Computed values

Ge diffusing along the Σ7 (321) grain boundary with symmetric tilt about [1̄11] in face-centred cubic Al by RPBE (remark: the same calculation in r2SCAN missed its lab check) → energy of the substitutional Ge above the most stable state of Ge there 0.00 eV, energy of the pair of substitutional Ge and a vacancy on Al sites above the most stable state of Ge there 0.28 eV, energy of the Ge interstitial or interstitialcy above the most stable state of Ge there 0.23 eV